Simulation summary

cesium copper gold chloride Cs2CuAuCl6 (space group I4/mmm), point defect O_Cl (next to 1 Au), 1/18 substitution / DFT-r2SCAN / average distance from the dopant site to its nearest neighbor: 1.834 angstrom / relative variation of the volume per atom: 1.005 %
Ba2LaSbO6 (space group C2/m), F substituting for O (4-fold site), 1 in 24 / DFT-r2SCAN (remark: doubtful: the result may have an error that comes from the set-up or the analysis) / average distance from the dopant site to its nearest neighbor: 2.354 angstrom
scandium silver cobalt fluoride ScAg2CoF7 (space group Imma), point defect Cl_F (next to 1 Sc), 1/28 substitution / DFT-r2SCAN (remark: not the ground state; doubtful: a label or description may not fit the structure that was computed) / average distance from the dopant site to its nearest neighbor: 2.510 angstrom
rubidium gold oxide Rb7Au5O2 (space group Immm), point defect N_O, 1/4 substitution / DFT-PBEsol / average distance from the dopant site to its nearest neighbor: 1.915 angstrom
cesium vanadium bromide Cs2VBr6 (space group Fm-3m), point defect Te_Br, 1/24 substitution / DFT-r2SCAN / average distance from the dopant site to its nearest neighbor: 2.555 angstrom / relative variation of the volume per atom: 1.507 %
cesium rhenium oxide Cs3ReO5 (space group Cmcm), point defect S_O (site 3 of 3), 1/20 substitution / DFT-HSE06 (remark: doubtful: the cells may differ in a second way, such as a distortion that only some of them made, so their differences needn't come from the stated change) / average distance from the dopant site to its nearest neighbor: 2.369 angstrom
rubidium sodium tantalum selenide RbNa2TaSe4 (space group I-42m), point defect Br_Se, 1/16 substitution / DFT-PBEsol / average distance from the dopant site to its nearest neighbor: 2.541 angstrom
MgVO3 (space group Cmcm), Au substituting for V, 25% Au / DFT-HSE06 / average distance from the dopant site to its nearest neighbor: 1.962 angstrom / relative variation of the volume per atom: 1.109 %